crystal & space group & method & bulk modulus B [GPa] \\
\hline
PbSn3O8 & P2/m & r²SCAN+rVV10 & 194 \\
TaS & P-6m2 & DFT (r2SCAN) & 210 \\
Ir$_{2}$Sr$_{2}$CsSi$_{7}$ & Cmcm, orthorhombic & DFT (r2SCAN) & 37 \\
CoLi$_{2}$O$_{3}$ & C2/m, monoclinic & r²SCAN+U & 131 \\
MoNb$_{4}$Si$_{3}$ & I4/mcm, tetragonal & DFT (r2SCAN) & 214 \\
BaO3 & P-421m & r²SCAN+rVV10 & 76 \\
CaP2O6N2H6 & P21/c & r²SCAN+rVV10 & 47 \\
BiAsO$_{4}$ (bismuth arsenate) & C2/c, monoclinic & r²SCAN+rVV10 & 151 \\
V$_{3}$As$_{2}$O$_{9}$ & P4bm, tetragonal & r²SCAN+U & 44 \\
GaNaKRbCl$_{6}$ & P2$_{1}$, monoclinic & DFT (r2SCAN) & 15 \\
Nb22Se5S6 & C2/m & r²SCAN+rVV10 & 110 \\
Cu2SnS3 & Cc & r²SCAN+rVV10 & 78 \\